Calculated properties

HSE06 hybrid DFT gives InMgIO6 [P-31c, trigonal] a calculated Eg (direct) of 3.78 eV, a calculated E_gap with SO coupling of 3.74 eV and a calculated SOC-corrected minimum direct gap of 3.79 eV.